Simulation summary

When the (210) surface plane of AsIr2 (Fm-3m, no. 225) is calculated with r²SCAN, the WF is 5.2 eV.
We ran r²SCAN on the (331) surface plane of OsRe2Zr6 (Cmcm, no. 63) and found that its WF is 4.1 eV.
We ran r²SCAN on the (081) surface plane of B6Cr2SiV2 (Cmmm, no. 65) (spin-restricted) and found that its WF is 4.7 eV.
We ran r2SCAN+rVV10 on the (0001) surface plane of NaS2Th (R-3m, no. 166) and found that its WF is 1.5 eV.
When the (10-10) surface plane of H3Pd2 (R-3c, no. 167) is calculated with r²SCAN, the WF is 5.0 eV.
We ran r²SCAN on the (40-3) surface plane of ReZr8 (C2/m, no. 12) and found that its WF is 3.9 eV.
When the (100) surface plane of AsCsIn2Sb (Pnma, no. 62) is calculated with r2SCAN+rVV10, the WF is 3.1 eV.
When the (100) surface plane of In4S7Sc (C2/m, no. 12) is calculated with r2SCAN+rVV10, the WF is 4.5 eV.
We ran r²SCAN on the (10-11) surface plane of zirconium mononitride (ZrN) (P6_3/mmc, no. 194) and found that its WF is 3.1 eV. Experimentally, ZrN (Fm-3m) has a work function of 3.9 eV.
When the (201) surface plane of Si10Ta2W3 (C2/m, no. 12) is calculated with r²SCAN, the WF is 4.4 eV.
When the (101) surface plane of Ni3Si2 (P2_1/m, no. 11) (spin-restricted) is calculated with r²SCAN, the WF is 4.7 eV.
We ran r²SCAN on the (201) surface plane of tantalum heminitride (Ta2N) (P4_2/mnm, no. 136) and found that its WF is 3.6 eV.
When the (112) surface plane of AlFeNbRu (P4/nmm, no. 129) (spin-restricted) is calculated with r²SCAN, the WF is 4.5 eV.
We ran r²SCAN on the (001) surface plane of BaIr2Si2 (P2_1/c, no. 14) and found that its WF is 2.7 eV.
When the (10-11) surface plane of B2C2W3 (P6_3/mmc, no. 194) is calculated with r²SCAN, the WF is 4.9 eV.
When the (210) surface plane of TiW (Fd-3m, no. 227) is calculated with GGA-PBEsol, the WF is 4.1 eV.